With r2SCAN ΔSCF on r2SCAN+rVV10 geometries, we obtain for a Ru atom (in a molecule with no bond to the surface; bonded to 10 C) of intact adsorbed (2,4-dimethylpentadienyl)(ethylcyclopentadienyl)ruthenium on amorphous Al₂O₃ bearing 7.2 OH groups per square nanometer (areal coverage of 0.90 per square nanometer) (remark: its lab check passed, but had no case like this; one small patch, and a learned potential made the glass; the surface is metastable, as it has a lower form; its calibration, in a metal, may not carry over; less sure for a transition metal in a compound) a binding energy E_b of the ruthenium 3d5/2 level with respect to the vacuum level of the surface without adsorbates (calibrated to one measured line) of 285.41 eV.
With optB88-vdW//rev-vdW-DF2, we obtain for the reaction Al(CH3)2Cl* → Al(CH3)2* + Cl* on Al-terminated RuAl(100) precovered with 16.7 O per nm² (1.07 nm² cell) (remark: the same calculation in rev-vdW-DF2 missed its lab check on clean surfaces' barriers; the layer has a lower arrangement that the search missed; the surface itself rearranges; counts from the reactant's rearranged layer; it binds differently on the clean surface) a transition-state energy relative to that on the clean surface, both referenced to the gas phase of -1.30 eV.
Calculations on the product complex of the gas-phase ligand exchange RuHCl3 + SiH4 → RuH2Cl2 + SiH3Cl (singlet) with ωB97X-D3(BJ) yield a Ru–Cl separation for the bond that undergoes scission in the reaction of 3.70 Å, a Ru-Cl Mayer bond order (bond broken by the reaction) of 0.04, a Si–H separation for the bond that undergoes scission in the reaction of 2.72 Å, a Si-H Mayer bond order (bond broken by the reaction) of 0.00, a separation of the ruthenium and hydrogen atoms between which the reaction forms a bond of 1.58 Å and a Mayer bond order (MBO) of the Ru–H bond created during the reaction of 0.61.
Calculations on a Ga atom (bonded to 4 O at 1.86 to 1.92 Å) in indium gallium oxide (amorphous, 1 In per 5 Ga) (defect-free, melt-quenched sample 8) with LAK on r2SCAN geometries (remark: such values missed their lab check; a learned potential made the glass) yield a C_Q (e²qQ/h) of ⁷¹Ga of -11.7 MHz.
Calculations on Clᵢ migration in tantalum disilicide in P6₂22 (easiest diffusion direction, lying in (001)) with r2SCAN+rVV10 + harmonic transition-state theory on rescaled r2SCAN geometries and vibrations (remark: not checked against measurements; one saddle of the network is mostly a move of host atoms, with an assumed prefactor; most of the impurity would be trapped at vacancies, so a measured diffusivity would be lower) yield a base-10 logarithm of the diffusivity D (m²/s) at 100 °C of -17.7, a base-10 logarithm of the diffusivity D (m²/s) at 400 °C of -12.8, a base-10 logarithm of the diffusivity D (m²/s) at 800 °C of -10.6, an activation energy for diffusion from the Arrhenius slope at 400 °C of 0.80 eV and a log₁₀[D₀/(m² s⁻¹)] at 400 °C of -6.8.
With r²SCAN, we obtain for a Si_Hf-Si_Hf pair in ferroelectric orthorhombic hafnia (charge -2, C1 symmetry, local vibrational mode: the 5th highest of 7) (remark: its lab check passed, but had no case like this; may lie within the host's longitudinal optical band) an ω_harm of 816 1/cm, a harmonic vibrational wavenumber with ³⁰Si substituted for ²⁸Si at both Si atoms of the defect of 814 1/cm and a harmonic wavenumber ν̃ with a nearby oxygen-16 atom replaced by oxygen-18 of 811 1/cm.
With HISS, we obtain for a Si dangling bond (backed by three Si, a centre of the Pb family) near the interface of HfO₂/SiO₂ on a Si(110) substrate (0.6 Å into the Si from interface 4, the lower (110) face of Si against SiO2, total charge 0, reaction: Si• + H2 → Si-H + H) (remark: one path at one site in one model; the released atom ends up bonded, not free; the same calculation in HSE06 missed its lab check) an energy change from the isolated neutral dangling bond and gaseous H₂ to the initial state of 0.03 eV, a transition-state energy, E_TS, with the bare neutral dangling bond and H₂ in the gas phase as the energy zero of 1.17 eV and an energy change from the isolated neutral dangling bond and gaseous H₂ to the final state of -0.03 eV.
Calculations on a Cl_O-La_Zr pair in monoclinic zirconium dioxide in P2₁/c (charge -1, spin 1/2, on the O site with 3 Zr at a mean 2.09 Å, about C1 symmetry, nucleus: Cl with 2 Zr at 2.46 to 2.49 Å, 2 O at 2.60 to 2.67 Å and 1 La at 2.78 Å, part of the defect, 2.49 Å from the atom with the most spin) with r2SCAN on HSE06 geometries (remark: the sign means little, as η is near 1) yield a ³⁵Cl nuclear quadrupole coupling constant e²qQ/h of -11.5 MHz.
Calculations on an In atom (bonded to 5 O; 3.52 Å from the defect) at an O vacancy holding one H (charge -1; as H on metal; the missing O was bonded to 3 In and 1 Zn; nearest metals Zn at 1.7 Å, In at 1.9 Å, In at 2.0 Å, In at 2.4 Å and Ga at 3.7 Å) in amorphous In-Ga-Zn oxide (In:Ga:Zn = 2:1:1) with r²SCAN (remark: such values missed their lab check, which had only other elements; a learned potential made the glass; it may ionize in a larger cell; metals trap two of the electrons, and in HSE06 such forms are almost never as stable as charge +1; the sign means little, as η is near 1) yield a C_Q(¹¹⁵In) of -133 MHz and an electric-field-gradient (EFG) asymmetry η of 1.
With r2SCAN+rVV10, we obtain for polar orthorhombic (Pca21) ZrO2 with Sn on 6.25% of the cation sites ((001) film at +2% biaxial strain, one quasi-random Zr30Sn2O64 cell, single domain, axis 1 the long one and 3 along the polarization as counted from fluorite) (remark: not checked against measurements) a substrate-clamped piezoelectric constant d33,f in the out-of-plane direction of -7.16 pm/V.
Calculations on As_Si at the coincidence interface of tetragonal MoSi₂(110) with wurtzite AlN(0001̄) terminated by N (1 solute per 0.71 nm², 4:9 surface unit cell match, twist angle 0.1°, AlN strain -2.8% and -3.1%) with r²SCAN (remark: not checked against measurements; an idealized interface, with no sites tried inside the AlN; the conductor would break within itself first; the fracture surfaces are metastable; includes a transfer of charge that parted faces wouldn't have) yield an E_seg at the AlN fracture surface vs. a bulk MoSi₂ substitutional site (negative = bound) of -3.45 eV.
With r²SCAN, we obtain for Brᵢ migration in TiAlN₂ in I4₁/amd (stable configuration: substitutional Br on the N sublattice plus the ejected N atom) (remark: not checked against measurements; the small cell strains the interstitial, raising its energy; the small cell strains the saddle, raising its energy; a lower path may have been missed; by separate channels that join only at a higher energy) a diffusion barrier in the (001) plane without zero-point correction of 4.10 eV and a migration energy E_m within the (001) plane including zero-point energy of 4.09 eV.
Calculations on the band of the bend of OH bonded to Si (mixed with the Si-O stretch of OH bonded to Si; motion of the slab's own bonds; 3 modes per cell) at the reacting site before the step O-H* + Si(nPr)(OMe)3 → O-Si(OMe)3* + C3H8 on OH-terminated α-cristobalite SiO₂(101) with 4.9 single Si-OH groups per nm² (1.6 nm² supercell) with r2SCAN+rVV10 (remark: such values missed their lab check in r2SCAN+rVV10) yield a mean harmonic wavenumber weighted by IR intensity of 983 1/cm.
With r2SCAN with a full core hole, we obtain for an O atom (neighbours In at 2.08 Å (which has 5 O), In at 2.12 Å (5 O), In at 2.24 Å (6 O), In at 2.27 Å (6 O); 3.43 Å from the defect) at an O vacancy (charge +2; the missing O was bonded to 4 In; nearest metals In at 2.3 Å, In at 2.5 Å, In at 2.6 Å, In at 2.7 Å and Zn at 3.2 Å) in indium zinc oxide (amorphous, 5 In per 1 Zn) (broadening of 1 eV, energy axis shifted so the ZnO peak matches experiment) (remark: not checked against measurements; a learned potential made the glass) an O K-edge absorption cross section at the 1st of 3 peaks of 1.00 Mb, a cross section at the 2nd of 3 maxima in the O K-edge NEXAFS of 0.72 Mb and an O K-edge XANES intensity at the top of peak 3 of 3 (as a cross section) of 0.53 Mb.
Calculations on a regular silicon–nitrogen bond near the interface of Si₃N₄ on the polar faces of Al₀.₂₅Ga₀.₇₅N (1.1 Å into the amorphous Si3N4 from interface 2, the N face, (000-1), of Al0.25Ga0.75N against Si3N4, total charge 0, reaction: Si-N + H2O → Si-OH + H-N) with r²SCAN (remark: one path at one site in one model; the bonds that change differ from those named; an end point may not be fully relaxed; may include a change elsewhere in the stack; more than one step, with one saddle converged; the path dips below its end; not checked against measurements) yield a reverse energy barrier of 2.01 eV.
With r2SCAN with HSE06 band edges + a hydrogenic model with r2SCAN's band mass, we obtain for the point defect Ptᵢ in tetragonal perovskite BTO (at the chemical-potential limit giving the lowest formation energy, Δμ(Pt) = 0 eV (elemental reference)) (remark: the perfect host is probably unstable at 0 K; a lower state may be missing; not checked against measurements) a defect formation energy of the +1 charge state for E_F at the valence band edge of 3.43 eV and a defect formation energy of the 0 charge state for E_F at the valence band edge of 6.74 eV.